formula & space group & functional & remark & E$_{form}$ [eV per atom] \\
\hline
Hf$_2$Nb$_2$C$_3$ & C2/m, #12 & r2SCAN+SOC & doubtful: it includes the strain energy of another functional's geometry & -0.91 \\
MgSn$_2$Pb$_2$Se$_5$ & Cm, #8 & DFT (PBEsol) & - & -0.62 \\
La$_3$In$_2$ & Immm, #71 & DFT (PBEsol) & - & -0.44 \\
Cd$_2$As$_2$O$_7$ & P-1, #2 & DFT (LDA) & doubtful: it includes the strain energy of another functional's geometry & -1.42 \\